DFT results

[transition-state theory on PBEsol with r2SCAN+rVV10's prefactor] a single Y adatom on Ir(111) (remark: the same calculation in r2SCAN+rVV10 missed its lab check on barriers): site-to-site jump frequency per path along the easiest direction at 25 °C = 1.3e+08 s⁻¹, site-to-site jump frequency per path along the easiest direction at 100 °C = 9.1e+08 s⁻¹, site-to-site jump frequency per path along the easiest direction at 250 °C = 8.3e+09 s⁻¹, site-to-site jump frequency per path along the easiest direction at 400 °C = 2.8e+10 s⁻¹
[HISS] HfZrO4 in Pc, interstitial N, net spin 0 μB at charge +1 and 1 μB at charge 0 (remark: a lower electronic state was found; such values missed their lab check): relaxation energy in charge state +1, from the equilibrium geometry of charge state 0 = 1.99 eV, relaxation energy in charge state 0, from the equilibrium geometry of charge state +1 = 3.87 eV